{"formula": "SnCdSe2", "case": "isolated sheet", "xc": "r2SCAN", "average in-plane Young's modulus Y2D [N/m]": 29.31}
{"formula": "bismuthyl chloride (BiOCl)", "case": "isolated sheet", "xc": "r2SCAN", "average in-plane Young's modulus Y2D [N/m]": 93.76}